Calculated properties

[DFT-r2SCAN] cubic Si (silicon) in Fd-3m, #227, interstitial Fe in the core of the full 60° dislocation, Burgers vector 1/2⟨110⟩, line along ⟨110⟩, glide plane (111), core structure: glide set, with a 5/7 ring and its core atoms paired along the line, one defect per 15.4 Å of line (remark: this method missed its lab check; the clean dislocation would itself be charged; an electronic state is unsure): defect–dislocation binding energy for q = +1, positive for attraction = 0.27 eV